First-principles data

When Pt3RhCu2Al6 (space group I4mm) (+2% biaxial strain in the (001) plane, other dimensions held) is calculated with PET-OMat-S (machine-learned potential), the lowest optical phonon frequency at Γ (imaginary shown as negative) is 25.41 1/cm.

When SrPt$_2$Cu$_3$ (space group P6/mmm) is calculated with BEEF-vdW, the lowest optical phonon frequency at Γ (imaginary shown as negative) is 67.96 1/cm.

We ran DFT (LDA) on Ca$_2$BiBr (space group R$\bar{3}$m) (+2% strain along [0001], no Poisson relaxation) and found that its lowest optical phonon frequency at Γ (imaginary shown as negative) is 45.10 1/cm.

We ran DFT-PBEsol on rhombohedral Ca3SiO5 (space group R3m) (-1.2% biaxial strain in the (10-10) plane) and found that its lowest optical phonon frequency at Γ (imaginary shown as negative) is 62.60 1/cm.

When Mg$_3$ZnSi$_2$O$_8$ (space group P$\bar{3}$m1) is calculated with rigid-ion Morse (force field), the lowest optical phonon frequency at Γ (imaginary shown as negative) is 102.8 1/cm.

When MgGeS3 (space group R-3) is calculated with DFT-PBEsol, the lowest optical phonon frequency at Γ (imaginary shown as negative) is 100.7 1/cm.

We ran DFT-PBEsol on Zr2WNi (space group P4/mmm) and found that its lowest optical phonon frequency at Γ (imaginary shown as negative) is 112.3 1/cm.

We ran EAM (force field) on CoNi$_3$Ag$_2$ (space group P2/m) (at the lattice parameters of CoNi$_3$Cu$_2$) and found that its lowest optical phonon frequency at Γ (imaginary shown as negative) is 79.62 1/cm.

When MgHf2Au3 (space group P4/mmm) (at 5 GPa) is calculated with DFT-HSE06, the lowest optical phonon frequency at Γ (imaginary shown as negative) is 56.16 1/cm.

We ran PET-OMat-S (machine-learned potential) on HfPd2Ag (space group I4/mmm) and found that its lowest optical phonon frequency at Γ (imaginary shown as negative) is 102.2 1/cm.

We ran DFT (LDA) on CuPdSrGe2 (space group I-4m2) and found that its lowest optical phonon frequency at Γ (imaginary shown as negative) is 43.52 1/cm.

When Ta2W2Cu (space group C2/m) (on the lattice of Ta2W2Mo) is calculated with PET-MAD-S 1.6 (machine-learned potential), the lowest optical phonon frequency at Γ (imaginary shown as negative) is 77.29 1/cm.